Simulation summary

According to LDA, the orthorhombic AuCdSn8 (010) surface (space group No. 21) (5.9 Å thick layer) (remark: doubtful: it includes the strain energy of another functional's geometry) has a surface energy of 0.57 J/m2.
At the PBEsol level, rhombohedral ordered Sn0.3Si0.7 (space group No. 160) shows a density of states within about 0.4 eV of the Fermi level of 0.083 states/eV per atom.
According to MACE-MPA-0 (machine-learned potential), cubic Ca6AsNSb2 (space group No. 225) (remark: doubtful: the cell and its end members may not have kept one structure) has an energy of mixing from Ca3NSb and Ca3AsSb in the Pm-3m structure of 1.407 meV/atom.
According to PBE+D3(BJ), CsKH2F4 (space group I422) has a mean electron effective mass of 0.53 m_e.
According to PET-OMat-S (machine-learned potential), a Va_{Si} (q = 0) center (site 1 of 3) in rhombohedral NbSi3C4 (space group No. 160) (32-atom cell, chemical potentials of the pure elements) has a formation energy of 5.69 eV.
According to MACE-MPA-0 (machine-learned potential), a Si_{i} (q = 0) center in orthorhombic barium disilicide (24-atom simulation cell, Ba-rich chemical potentials) has a formation energy of 1.71 eV.
According to r2SCAN, the orthorhombic ThRu2B2 (001) surface (space group No. 70) (7.5 Å thick layer) has a mean distance to the nearest neighbour of 2.185 Å, a distance between the film's outermost nuclei of 6.868 Å and a shortest distance between two atoms of 1.975 Å.
According to rev-vdW-DF2, trigonal Hf3SSe2Te3 (space group No. 156) has a formation energy of -1.13 eV/atom.
According to PET-OMat-S (machine-learned potential), the (11-20) surface of Ga3PAsSb (space group P3m1) (8.1 Å film) has a surface energy of 0.46 J/m2.
At the vdW-DF-C09 level, a H_{i} (q = 0) center in rhombohedral ordered In1.5Al0.5O3 (space group No. 146) (40-atom cell, chemical potentials of the pure elements) (remark: doubtful: it includes the strain energy of another functional's geometry) shows a formation energy of 0.97 eV.
At the PBE level, a Hg_{Ga} center in tetragonal ordered In0.5Ga0.25Al0.25N (space group No. 82) (sublattice concentration 1/4) (remark: doubtful) shows a net spin moment of the cell of 0.333 μB and a largest spin moment on one atom of 0.056 μB.
At the GFN1-xTB (tight binding) level, In4GaP5 (space group R3m) shows a bulk modulus of 69 GPa.
At the PBE level, a Si_{Zr} center in tetragonal ordered Hf0.5Zr0.5O2 (space group No. 115) (sublattice concentration 1/4) shows a substitution energy of 2.80 eV.
According to SevenNet-l3i5 (machine-learned potential), tetragonal AgPt (space group No. 123) has a shear modulus (Hill average) of 38.18 GPa, a Young's modulus (Hill average) of 105.8 GPa, a Poisson's ratio (Hill average) of 0.386, a longitudinal speed of sound in a polycrystal of 3.701 km/s, a transverse speed of sound in a polycrystal of 1.597 km/s and an elastic Debye temperature of 209.7 K.
At the HSE06@PBE level, monoclinic MgGe3O4 (space group No. 11) shows a calculated band gap of 1.89 eV.
At the PBEsol level, the diamond-cubic germanium (110) surface (space group No. 227) (4.0-Å-thick slab passivated with hydrogen) shows an ionization energy of 4.89 eV.